When TaMoCN [Pmm2] (spin-orbit: if heavy) is calculated with the Boltzmann equation for a metal (r²SCAN, scaled by Ziman's formula, with PBEsol's spin-orbit correction), the Ziman resistivity ρ_e-ph at T = 77 K is 1.24 μΩ·cm.
We ran r²SCAN on Be6Cu5Li2 [R-3m] and found that its ΔH_f is -0.1 eV atom⁻¹.
We ran Meep, on r²SCAN with the gap of HSE06 on Al8Ca12Sb15As [Pm] and found that its wire-grid extinction ratio (ER) at λ = 365 nm is 65.2 dB and its optical transmission through the wire-grid polarizer (WGP) at 365 nm is 58 %.
When Na4Ni2Si19 [P4232] is calculated with HSE, the ΔH_f is 0.1 eV atom⁻¹.
We ran a sum over the Fermi surface (r²SCAN on LDA's structure, without spin-orbit coupling) on Hg2TeF5 [Cm] and found that its mean plasma energy ħω_p is 2.33 eV, its ħω_p (minimum over directions) is 0.08 eV, its highest Drude plasma frequency along any direction is 3.31 eV, its unscreened plasma frequency along a is 3.29 eV, its unscreened plasma frequency along b is 0.08 eV and its plasma frequency ω_p along c is 2.41 eV.
When Zn2MgNF3 [P4/mmm] is calculated with r²SCAN, the electron density-of-states effective mass is 0.33 m0, the hole DOS mass is 1.38 m0, the minimum CB to CB+1 separation ΔE_min around the CBM is 2.17 eV, the m*_e along the lightest axis is 0.28 m0, the heaviest principal electron mass is 0.47 m0 and the energy of the lowest opposite-spin conduction state above the conduction band minimum is 0.00 eV.
When Al6Zn11Na2 [R-3m] (wavelength: 633, thickness: 10) is calculated with GGA-PBEsol, the average 400–700 nm optical absorption per particle volume for a small spherical nanoparticle in water is 6.2 μm² per μm³, the average 700–1350 nm optical absorption per particle volume for a small spherical nanoparticle in water is 1.7 μm² per μm³ and the mean interband contribution to Im ε between 800 and 2500 nm is 95.8.
We ran r²SCAN, quasi-harmonic to first order on VGaO4 [P2/c] and found that its mean linear thermal expansion coefficient at 300 K from r2SCAN is 17.3 ppm/K, its average linear thermal expansion coefficient from 300 to 1000 K calculated with r2SCAN is 18.8 ppm/K, its r2SCAN-calculated mean Grüneisen constant at 300 K is 0.34 and its r2SCAN thermal pressure coefficient at 300 K is 0.67 MPa/K.
When Be4TaHf3Ge4 [P-3m1] is calculated with r²SCAN, the elastic shear modulus is 109 GPa and the Young modulus is 264 GPa.
When SnFe2Ta2Te [P-4m2] is calculated with r²SCAN+rVV10, the calculated density is 11.63 g/cm³, the E_hull (compound itself excluded from the hull) is 96 meV/atom and the cohesive energy per atom is 5.51 eV atom⁻¹.
We ran r²SCAN on TiSc3N4 [Pm-3m] and found that its calculated density is 4.58 g/cm³, its E_hull (compound itself excluded from the hull) is 22 meV/atom, its cohesive energy per atom is 6.59 eV atom⁻¹ and its DOS(E_F) is 0.16 per eV per atom.
We ran r²SCAN+rVV10 on the (0001) surface plane of As5Te4 [P-3m1] and found that its surface energy σ is 0.3 J/m^2.